Computed values

r2SCAN predicts that trigonal As2O6Sr (P-31m, #162) has a hole effective mass in the ab plane of 6.7 m_0 and a hole effective mass along the c axis of 6.2 m_0.
r2SCAN+rVV10 predicts that CsK2CdBr5 (I4/mcm) has a hole effective mass in the ab plane of 4.7 m_0 and a hole effective mass along the c axis of 2.6 m_0.
r2SCAN predicts that La2MgSiO6 (R-3) has a hole effective mass in the ab plane of 2.1 m_0 and a hole effective mass along the c axis of 1.8 m_0.
r2SCAN predicts that Cu2(AsO4)Cl (P21/m) has a m*h,a of 0.83 m_0 and a b-axis hole effective mass of 2.3 m_0.
r2SCAN predicts that paracostibite CoSSb has a hole effective mass along the c axis of 0.85 m_0, a m*h,a of 1.6 m_0 and a b-axis hole effective mass of 3.8 m_0.
r2SCAN gives Tl6TeO6 (R-3) a hole effective mass in the ab plane of 2.4 m_0 and a hole effective mass along the c axis of 1.4 m_0.
r2SCAN gives monoclinic silver scandium protactinium sulfide (Ag2Sc2PaS6) (C2/m, #12) a hole effective mass at 2° from the a axis of 6.6 m_0 and a b-axis hole effective mass of 6.9 m_0.
r2SCAN+rVV10 predicts that haidingerite (CaHAsO4·H2O) has a b-axis hole effective mass of 8.5 m_0, a m*h,a of 24 m_0 and a hole effective mass along the c axis of 44 m_0.
r2SCAN+rVV10 predicts that C16H20Cl2CuN4O10 (P-1) has a mh* (2° from b) of 23 m_0 and a m*h (6° off [10−1]) of 40 m_0.
r2SCAN+U predicts that monoclinic manganese titanium oxide (Mn5Ti3O16) (Cm, #8) has a mh* (6° from c) of 7.2 m_0, a b-axis hole effective mass of 11 m_0 and a hole effective mass at 6° from the a* axis of 16 m_0.
r2SCAN+rVV10 gives rhombohedral sodium bismuth telluride (NaBiTe2) (R-3m, #166) a hole effective mass in the ab plane of 0.55 m_0 and a hole effective mass along the c axis of 1.5 m_0.
r2SCAN+rVV10 gives orthorhombic strontium indium phosphide (Sr11InP9) (Iba2, #45) a m*h,a of 0.34 m_0, a hole effective mass along the c axis of 0.65 m_0 and a b-axis hole effective mass of 1.1 m_0.
r2SCAN+rVV10 predicts that orthorhombic AlClPo (Pnnm, #58) has a hole effective mass along the c axis of 0.17 m_0, a m*h,a of 1.0 m_0 and a b-axis hole effective mass of 3.3 m_0.
r2SCAN predicts that triclinic K2Na2P4O12·2H2O (P-1, #2) has a mh* (4° from b) of 29 m_0.
r2SCAN gives Sr2Ag2AsP (P-6m2) a hole effective mass in the ab plane of 0.14 m_0 and a hole effective mass along the c axis of 0.94 m_0.
r2SCAN+rVV10 gives monoclinic Ca4I5P (C2/m, #12) a b-axis hole effective mass of 0.45 m_0, a mh* (3° from c) of 5.0 m_0 and a hole effective mass at 3° from the a* axis of 19 m_0.
r2SCAN+U+rVV10 gives monoclinic Br3MoO (P2_1/c, #14) a hole effective mass at 2° from the c* axis of 3.3 m_0, a b-axis hole effective mass of 3.4 m_0 and a hole effective mass at 2° from the a axis of 31 m_0.
r2SCAN+rVV10 gives triclinic cesium tantalum vanadium sulfide (CsTaVS5) (P-1, #2) a mh* (11° from c) of 5.4 m_0 and a hole effective mass at 13° from the a axis of 22 m_0.
r2SCAN predicts that tetragonal sodium thallium magnesium fluoride (NaTlMg2F6) (P4/mmm, #123) has a hole effective mass in the ab plane of 0.92 m_0.
r2SCAN+rVV10 predicts that orthorhombic GeP3Rb5 (Pnma, #62) has a b-axis hole effective mass of 2.2 m_0, a hole effective mass along the c axis of 2.8 m_0 and a m*h,a of 9.0 m_0.
r2SCAN+rVV10 gives C4H10I3NOPb (P212121) a b-axis hole effective mass of 0.81 m_0 and a m*h,a of 1.8 m_0.
r2SCAN+U predicts that monoclinic strontium nickel rhenium oxide (SrNiReO6) (C2, #5) has a b-axis hole effective mass of 4.0 m_0, a hole effective mass at 5° from the a axis of 5.5 m_0 and a hole effective mass at 5° from the c* axis of 22 m_0.
r2SCAN+rVV10 gives orthorhombic cesium holmium cobalt selenide (CsHoCoSe3) (Cmcm, #63) a hole effective mass along the c axis of 0.52 m_0, a m*h,a of 0.79 m_0 and a b-axis hole effective mass of 47 m_0.
r2SCAN predicts that monoclinic Na2Mg(SO4)2·4H2O (P2_1/c, #14) has a b-axis hole effective mass of 22 m_0.
r2SCAN gives monoclinic Li2O3Sn (C2/c, #15) a hole effective mass along the c axis of 2.0 m_0, an effective hole mass mh along the reciprocal axis a* of 3.9 m_0 and a b-axis hole effective mass of 4.4 m_0.
r2SCAN predicts that tetragonal barium neodymium cobalt sulfide (BaNd2CoS5) (I4/mcm, #140) has a hole effective mass in the ab plane of 1.7 m_0 and a hole effective mass along the c axis of 1.7 m_0.
r2SCAN gives tetragonal cesium rubidium cadmium fluoride (CsRbCdF4) (I4mm, #107) a hole effective mass in the ab plane of 1.5 m_0.
r2SCAN gives monoclinic NaO5SbTi (C2/c, #15) a mh* (9° from c) of 2.5 m_0, a hole effective mass at 9° from the a* axis of 12 m_0 and a b-axis hole effective mass of 15 m_0.
r2SCAN+rVV10 gives NaAg2ThCl8 (P2/m) a b-axis hole effective mass of 1.0 m_0 and a [101] hole mass of 33 m_0.
r2SCAN+rVV10 predicts that monoclinic AsO4P (P2_1/m, #11) has a b-axis hole effective mass of 0.55 m_0, a hole effective mass at 5° from the c* axis of 1.5 m_0 and a hole effective mass at 5° from the a axis of 2.8 m_0.
r2SCAN+rVV10 predicts that orthorhombic rubidium lithium zirconium telluride (Rb2Li2ZrTe4) (C222, #21) has a b-axis hole effective mass of 0.54 m_0, a hole effective mass along the c axis of 0.79 m_0 and a m*h,a of 0.88 m_0.
r2SCAN+rVV10 gives triclinic yttrium nickel iodide (Y6NiI10) (P-1, #2) a mh* (18° from b) of 0.98 m_0, a hole effective mass at 28° from the a* axis of 2.3 m_0 and a hole effective mass at 9° from the c* axis of 7.6 m_0.